{"formula": "W2MoSi6", "sg": "C222", "case": "+2.4% biaxial strain in the (001) plane, other dimensions held", "xc": "GGA-PBE", "average nearest-neighbour interatomic distance [Å]": 2.589, "minimum distance from W to its nearest neighbors [Å]": 2.606, "d_max from W to its first coordination shell [Å]": 2.748}
{"formula": "trigonal LaScO3", "sg": "P3m1", "xc": "MACE-MPA-0+D3(BJ) (machine-learned potential)", "E_form [eV per atom]": -3.6}
{"formula": "orthorhombic Mg2ZnO3", "sg": "Immm", "xc": "GGA-PBEsol", "remark": "doubtful: it includes the strain energy of another functional's geometry", "E_form [eV per atom]": -2.4}
{"formula": "tetragonal MoOF2", "sg": "P4/mmm", "case": "at 3 GPa", "xc": "DFT-LDA", "D(E) averaged from about 0.2 eV below to about 0.2 eV above EF [states/eV per atom]": 0.677, "average electron speed at the Fermi level [10⁵ m/s]": 4.192}
{"formula": "trigonal Al2PAs", "sg": "P3m1", "case": "+1% uniaxial strain along [0001]", "xc": "PET-OMAD-S (machine-learned potential)", "strain energy Es [meV atom⁻¹]": 0.867, "uniaxial stress (tension positive) [GPa]": 1.272}
{"formula": "rhombohedral BiRuLa2O6", "sg": "R3", "xc": "HSE03", "total magnetic moment per atom [μB/atom]": 0.1}
{"formula": "monoclinic HfTi2N3", "sg": "P2/m", "xc": "GGA-PBE", "D(E) averaged from about 0.4 eV below to about 0.4 eV above EF [states/eV per atom]": 0.417}
{"formula": "rhombohedral Si5C4Ge", "sg": "R3m", "case": "at 8 GPa", "xc": "r²SCAN", "D(E) averaged from about 0.2 eV below to about 0.2 eV above EF [states/eV per atom]": 0.093}